Within HSE12s, SrCa<sub>7</sub>Ni<sub>4</sub> (No. 1) ((100) in-plane biaxial strain of +4.5%) is found to have a calculated band-gap energy of 0.0 eV.
Within DFT (LDA), Al<sub>2</sub>B<sub>4</sub>N<sub>3</sub>As<sub>3</sub> (No. 38) (with the lattice vectors of Ga<sub>2</sub>B<sub>4</sub>N<sub>3</sub>As<sub>3</sub>) is found to have a calculated band-gap energy of 0.4 eV.